Calculated properties

According to ωB97X-D3(BJ), the product complex of the gas-phase ligand exchange Sb(N(CH3)2)3 + SiH2Cl2 → Sb(N(CH3)2)2Cl + SiH2ClN(CH3)2 (singlet state) has a silicon–nitrogen distance for the bond that the reaction forms of 1.72 Å and a Mayer bond order of the Si–N bond formed in the reaction of 1.04.

According to B3LYP-D4/C-PCM, the intermediate in the aqueous cleavage of the Si-N bond of Si(CH3)2(NH2)-NHSiH3 (a cluster model of SiCN) by water (3 further explicit waters, in pure water, associative path; at this point: adduct) has a d(Si–N) for the bond to the leaving group of 1.763 Å, an internuclear separation R(Si–O) of the new bond of 1.763 Å and an angle subtended at the central atom by the added group and the leaving group of 94 deg.

At the B3LYP-D4/C-PCM level, the third transition state in the aqueous cleavage of the Si-N bond of Si(NHSiH3)3-NH2 (a cluster model of silicon nitride) by HO2⁻ (keeping its O-O bond) (3 further explicit waters, etchant at 1 mol/L, associative path; at this point: Si-N breaks) shows a d(Si–N) for the bond to the leaving group of 2.538 Å and an imaginary frequency magnitude of 104 cm^-1.

According to B3LYP-D4/C-PCM, the seventh intermediate in the aqueous cleavage of the Si-N bond of Si(NH2)2-NH in the ring Si(NH2)2NH(SiH2NH)3 (a cluster model of silicon nitride) by water (helped by H3PO4) (3 further explicit waters, etchant at 1 mol/L, associative path; at this point: adduct) has a d(Si–N) for the bond to the leaving group of 1.978 Å, an internuclear separation R(Si–O) of the new bond of 1.667 Å and an angle subtended at the central atom by the added group and the leaving group of 86 deg.

According to B3LYP-D4/C-PCM, the first transition state for Si-N bond cleavage in the silicon nitride cluster model Si(OH)$_3$-NHSiH$_3$ by HF in water (2 further explicit waters, etchant at 1 mol/L, associative path; at this point: Si-F forms) has a d(Si–N) for the bond to the leaving group of 1.853 Å, an imaginary frequency magnitude of 105 cm^-1, a bond-forming Si–F distance of 2.557 Å and an entering group–reaction centre–leaving group angle of 171 deg.

At the B3LYP-D4/C-PCM level, the third reaction intermediate for HF-induced rupture of the Si-N bond in a Si(NH$_2$)$_2$(OH)-NHSiH$_3$ cluster representing silicon nitride, in aqueous solution (6 further explicit waters, etchant at 1 mol/L, associative path; at this point: adduct) shows a d(Si–N) for the bond to the leaving group of 1.733 Å.

According to B3LYP-D4/C-PCM, the first intermediate in the aqueous cleavage of the Si-N bond of Si(NHSiH3)F2-NHSiH3 (a cluster model of silicon nitride) by HF with HCl (3 further explicit waters, etchant at 1 mol/L, its parts already together, associative path; at this point: adduct) has a d(Si–N) for the bond to the leaving group of 1.858 Å.

According to B3LYP-D4/C-PCM, the third activated complex formed as the OH⁻ ion breaks the Si–N bond of Si(NH$_2$)$_2$(OH)-NHSiH$_3$ (a cluster mimicking silicon nitride) in aqueous solution (6 further explicit waters, etchant at 1 mol/L, associative path; at this point: H transfer) has a d(Si–N) for the bond to the leaving group of 1.770 Å and an imaginary frequency magnitude of 802 cm^-1.

According to B3LYP-D4/C-PCM, the third intermediate in the aqueous cleavage of the Si-N bond of Si(OH)F2-NHSiH3 (a cluster model of silicon nitride) by HF2⁻ with NH4⁺ (3 further explicit waters, etchant at 1 mol/L, its parts already together, associative path; at this point: adduct) has a d(Si–N) for the bond to the leaving group of 1.952 Å.

At the B3LYP-D4/C-PCM level, the earliest transition state on the aqueous hydrolysis path by water for the Si-N bond of the silicon nitride cluster Si(OH)$_3$-NHSi(NH$_2$)$_3$ (3 further explicit waters, in pure water, associative path; at this point: Si-O forms and H transfer) shows a d(Si–N) for the bond to the leaving group of 1.750 Å, an imaginary frequency magnitude of 972 cm^-1, a bond-forming Si–O distance of 1.917 Å and an entering group–reaction centre–leaving group angle of 90 deg.

At the B3LYP-D4/C-PCM level, the third activated complex formed as the HF$_2$⁻ ion breaks the Si–N bond of SiF$_3$-N(SiH$_3$)$_2$ (a cluster mimicking silicon nitride) in aqueous solution (no further explicit waters, etchant at 1 mol/L, associative path; at this point: Si-N breaks) shows a d(Si–N) for the bond to the leaving group of 3.257 Å and an imaginary frequency magnitude of 54 cm^-1.

According to B3LYP-D4/C-PCM, the first intermediate in the aqueous cleavage of the Si-N bond of SiF3-N(SiH3)2 (a cluster model of silicon nitride) by HF2⁻ (1 further explicit water, etchant at 1 mol/L, associative path; at this point: adduct) has a d(Si–N) for the bond to the leaving group of 1.735 Å.